gas-phase ion-pair formation e⁻ + In(allyl)Me2 → InMe2⁺ + allyl⁻ + e⁻ by CCSD(T)//ωB97X-D3(BJ) (remark: not checked against measurements) => thermodynamic threshold energy at 0 K 7.52 eV